Calculated properties

The reaction O-GaCl2* + H2O → O-GaCl(OH)* + HCl (co-reactant's ligand exchange; following O-H* + GaCl3 → O-GaCl2* + HCl; the grafted Ga is bonded to one O and one OH of the surface) on hydroxylated rutile SnO2(110) with terminal OH at 4.7 nm⁻² and bridging OH at 4.7 nm⁻² (slab model with a 1.29 nm² lateral cell) was studied in r²SCAN+rVV10 (remark: sensitive to the slab's thickness), where its TS distance between the H and Cl atoms that become bonded equals 1.54 Å, its TS distance between the Ga and O atoms that become bonded equals 1.84 Å, its transition-state interatomic distance of the O–H bond broken in the reaction equals 1.23 Å, its transition-state interatomic distance of the Ga–Cl bond broken in the reaction equals 3.51 Å and its νi(TS), lower bound equals 264 cm-1.